First-principles data

Li2Ta2SeS3 [#156] by DFT (PBEsol) -> reciprocal of the direction-averaged inverse hole effective mass 0.623 mₑ, Voigt–Reuss–Hill shear modulus 61.71 GPa, Young's modulus (Voigt–Reuss–Hill average) 149.8 GPa, elastic tensor component C11 205.0 GPa, elastic tensor component C12 49.53 GPa
Pb4O2F2IBr [#35] by MS1 -> reciprocal of the direction-averaged inverse hole effective mass 1.427 mₑ, formation energy referenced to the Cmme phases of Pb2OFI and Pb2OFBr 3.041 meV atom⁻¹
NaInCl4 (sodium tetrachloroindate) [#82] by DFT (PBEsol) (remark: doubtful) -> reciprocal of the direction-averaged inverse hole effective mass 2.653 mₑ
CaCuTeF [#129] by DFT (PBEsol) -> reciprocal of the direction-averaged inverse hole effective mass 0.454 mₑ, Voigt–Reuss–Hill shear modulus 16.91 GPa, Young's modulus (Voigt–Reuss–Hill average) 46.65 GPa, elastic tensor component C11 121.8 GPa, elastic tensor component C12 33.70 GPa
HgB2C8N8 [P-3m1] by optPBE-vdW (remark: doubtful) -> reciprocal of the direction-averaged inverse hole effective mass 3.438 mₑ
Ba2CaMgC4O12 [Pm] by DFT (PBEsol) (remark: doubtful) -> reciprocal of the direction-averaged inverse hole effective mass 2.215 mₑ
Sr2CaSnTe2Se2 [P2/m] by WC -> reciprocal of the direction-averaged inverse hole effective mass 0.689 mₑ, formation energy referenced to the P2/m phases of Sr2CaSnTe4 and Sr2CaSnSe4 46.25 meV atom⁻¹
RbKNa2SeS [#44] by r2SCAN+D4 (remark: doubtful) -> reciprocal of the direction-averaged inverse hole effective mass 1.417 mₑ
BaAs2P [#12] by DFT (r2SCAN) -> reciprocal of the direction-averaged inverse hole effective mass 0.535 mₑ
Cu2CdGeS4 (copper cadmium germanium sulfide) [#121] by DFT (LDA) -> reciprocal of the direction-averaged inverse hole effective mass 0.196 mₑ
Mg2ZnIn2Se6 [#1] by LDA+U -> reciprocal of the direction-averaged inverse hole effective mass 0.370 mₑ
ordered ScBr0.5Cl2.5 [#1] by rVV10 -> reciprocal of the direction-averaged inverse hole effective mass 1.646 mₑ, Voigt–Reuss–Hill shear modulus 9.12 GPa, Young's modulus (Voigt–Reuss–Hill average) 23.30 GPa, maximum zone-centre vibrational frequency of the computational cell 335.6 cm^-1, formation energy referenced to the R-3 phases of ScBr3 and ScCl3 2.136 meV atom⁻¹, Poisson's ratio νH in the Hill approximation 0.278
K2ZnO2 [I4/mmm] by DFT (PBEsol) (remark: doubtful) -> reciprocal of the direction-averaged inverse hole effective mass 2.451 mₑ
MgPbTi2O6 [#25] by DFT (PBEsol) (remark: doubtful) -> reciprocal of the direction-averaged inverse hole effective mass 1.698 mₑ
Pb6SSe4Te [#156] by hybrid DFT (HSE06) (remark: doubtful) -> reciprocal of the direction-averaged inverse hole effective mass 0.141 mₑ
Na2OsZnC6N6 [#225] by TASK -> reciprocal of the direction-averaged inverse hole effective mass 1.658 mₑ, median optical transition energy E_med 8.748 eV
MgCa4O5 [#87] by DFT (r2SCAN) -> reciprocal of the direction-averaged inverse hole effective mass 0.903 mₑ
Ca2AuO2Br [#166] by BEEF-vdW (remark: doubtful) -> reciprocal of the direction-averaged inverse hole effective mass 7.842 mₑ
Cs2Pb2I3Cl2Br [#38] by r2SCAN+SOC -> reciprocal of the direction-averaged inverse hole effective mass 0.187 mₑ
Ga3BP4 [#160] by DFT (r2SCAN) -> reciprocal of the direction-averaged inverse hole effective mass 0.237 mₑ
NaTlCdTe2 [#12] by HLE16 -> reciprocal of the direction-averaged inverse hole effective mass 0.843 mₑ
Ba2TiMnO6 [Fm-3m] by PBEsol+U (remark: not the ground state; doubtful) -> reciprocal of the direction-averaged inverse hole effective mass 1.133 mₑ
AlNbO4 (aluminum niobate) [#216] by vdW-DF3-opt1 (remark: doubtful) -> reciprocal of the direction-averaged inverse hole effective mass 2.233 mₑ
Rb2SiF2Cl4 [#12] by DFT (r2SCAN) (remark: doubtful) -> reciprocal of the direction-averaged inverse hole effective mass 1.658 mₑ
CaY2TiO6 [#146] by DFT (r2SCAN) (remark: doubtful) -> reciprocal of the direction-averaged inverse hole effective mass 2.495 mₑ
Ca2AgAuO4 [C2/m] by DFT (PBEsol) -> reciprocal of the direction-averaged inverse hole effective mass 0.766 mₑ, Voigt–Reuss–Hill shear modulus 41.74 GPa, Young's modulus (Voigt–Reuss–Hill average) 110.4 GPa, Poisson's ratio νH in the Hill approximation 0.322, polycrystalline P-wave velocity 4.803 km/s
CaSnTe2 [#166] by DFT (LDA) -> reciprocal of the direction-averaged inverse hole effective mass 0.185 mₑ
Nb2O2IBr3 [#1] by r2SCAN+D3(BJ) (remark: doubtful) -> reciprocal of the direction-averaged inverse hole effective mass 5.563 mₑ
BiSb3Te4I4 [#156] by rVV10 -> reciprocal of the direction-averaged inverse hole effective mass 0.534 mₑ, Voigt–Reuss–Hill shear modulus 13.20 GPa, Young's modulus (Voigt–Reuss–Hill average) 33.68 GPa, elastic tensor component C11 50.88 GPa, elastic tensor component C12 15.52 GPa, elastic tensor component C13 15.87 GPa
CuMg2AlS4 [#82] by DFT (r2SCAN) (remark: doubtful) -> reciprocal of the direction-averaged inverse hole effective mass 1.855 mₑ
LiBeAs [#186] by DFT (PBEsol) -> reciprocal of the direction-averaged inverse hole effective mass 0.228 mₑ, Voigt–Reuss–Hill shear modulus 63.63 GPa, Young's modulus (Voigt–Reuss–Hill average) 148.4 GPa, elastic tensor component C11 166.0 GPa, elastic tensor component C12 44.67 GPa
Cs2TeN2 [#166] by AM05 -> reciprocal of the direction-averaged inverse hole effective mass 1.488 mₑ, Voigt–Reuss–Hill shear modulus 6.43 GPa, Young's modulus (Voigt–Reuss–Hill average) 16.29 GPa, elastic tensor component C11 18.39 GPa, elastic tensor component C12 8.65 GPa